hydroxylated (001) face of monoclinic-phase HfO2 bearing 7.6 bridging OH groups per square nanometer, O atom (bonded to H and C; accepting an H bond from O, donating an H bond to O) of intact adsorbed hexafluoroacetylacetone (enol), coverage 0.95 per nm²; r2SCAN ΔSCF on r2SCAN+rVV10 geometries (remark: not checked against measurements; at best metastable, as a reacted form is lower); core-level O 1s binding-energy shift (relative to O bonded to H and C in gaseous Hhfac) -1.87 eV; initial-state part of the O 1s shift (relative to O bonded to H and C in gaseous Hhfac) -0.89 eV; final-state (screening) part of the O 1s shift (relative to O bonded to H and C in gaseous Hhfac) -0.98 eV
HfO2/SiO2 bilayer on (001)-oriented Si0.75Ge0.25 epitaxially strained to the Si lattice, O atom (bonded to 1 Si at 1.60 Å and 1 Hf at 1.93 Å with an angle of 130°; 2.8 Å from the defect's centre; 2.4 Å into the amorphous SiO2 from the SiO2/HfO2 interface nearest the channel's lower face) at interstitial H (charge -1; 2.0 Å into the amorphous SiO2 from the Si0.75Ge0.25/SiO2 interface at the channel's lower face) in a stack; PBEsol ΔSCF on HSE06 geometries (remark: atoms' shifts narrowly missed their lab check; one small model of the interface; the alloy is an ordered stand-in; atoms move off their sites); core-level O 1s binding-energy shift (relative to the same atom without the defect) -0.34 eV; initial-state part of the O 1s shift (relative to the same atom without the defect) -0.45 eV; final-state (screening) part of the O 1s shift (relative to the same atom without the defect) 0.11 eV